Calculated properties

Formula; Symmetry; Method; Remark; Incompressibility [GPa]
Au₅Ba₂Pt₅; Pmmm, orthorhombic; PET-OMat-S (machine-learned potential); -; 110
Fe₇Ni₂; P3̄m1, trigonal; EAM (force field); -; 200
Cr₅W; P1̄, triclinic; DFT-PBEsol; -; 285
Nb2Co5Ir; I4/mmm; PET-OMat-S (machine-learned potential); -; 222
AlAsGa₂P₂; C222₁, orthorhombic; GFN1-xTB (tight binding); -; 62
GeLaZn; I4̄m2, tetragonal; DFT (r2SCAN); -; 75
AlGa₂Y₆; P6̄2m, hexagonal; MACE-MPA-0 (machine-learned potential); -; 50
C₄N₂H₁₂Br; P2₁/c, monoclinic; DFT (r2SCAN); -; 11
Ba₂Ca₂OP₂; I4/mmm, tetragonal; SevenNet-0 (machine-learned potential); -; 50
F₆SnSr; Fm3̄m, cubic; PBEsol+D3(BJ); -; 56
Al₄GaInP₂Sb₄; Cm, monoclinic; DFT (r2SCAN); -; 61
K2PbW2O8; R-3m; PET-MAD-S 1.6 (machine-learned potential); -; 43
V5CrPd2; P-4m2; SevenNet-l3i5 (machine-learned potential); -; 193
MoNb₂TaW₂; Amm2, orthorhombic; DFT-PBEsol; -; 247
ordered Bi₂S₀.₅Te₀.₅Se₂; Cm, monoclinic; PET-MAD-S 1.6+D3(BJ) (machine-learned potential); -; 34
Ti5Al; Cmmm; DFT-PBEsol; -; 119
Zn3Cd5Te8; P1; bond-order (force field); doubtful: it relaxed to a cell whose proportions differ from the given one's by over 8%; 27
Pd8AuSn2; Immm; DFT-PBEsol; -; 164
Sr4SiGe3F4; Pm; PET-MAD-S 1.6+D3(BJ) (machine-learned potential); -; 63
C₆Nb₂Ta₃V; C2/m, monoclinic; PET-OMat-S (machine-learned potential); -; 295
Hf2ZrRhAu2Al3; Amm2; DFT-PBEsol; -; 156
ordered In₀.₈Ga₀.₂P₀.₈Sb₀.₂; Imm2, orthorhombic; DFT-PBEsol; -; 63
Ga₂Ge₂Y₃; C2/m, monoclinic; DFT (r2SCAN); -; 80
ordered NbW₀.₅Mo₀.₅; Fm3̄m, cubic; SevenNet-0 (machine-learned potential); -; 236
AgCaLaPd; Pm, monoclinic; PET-OMat-S (machine-learned potential); -; 47
BiCa₂O₆Sb; R3̄, rhombohedral; DFT-PBEsol; -; 125
Se₆Tl₂Zn₃; R3, rhombohedral; DFT (r2SCAN); -; 42
ordered HgS₀.₇₅Te₀.₁₂₅Se₀.₁₂₅; Cm, monoclinic; Stillinger-Weber (force field); -; 62
Ag7CuAu; Cm; DFT (r2SCAN); -; 111
GaHf₄Si₃Ta₄; P2, monoclinic; DFT-PBEsol; -; 179
ordered Sn₁.₂₅Ge₀.₇₅Te; Cm, monoclinic; rVV10; -; 32
Al₂Co₂LuNi₂YZr₂; Pmm2, orthorhombic; MACE-MPA-0 (machine-learned potential); -; 106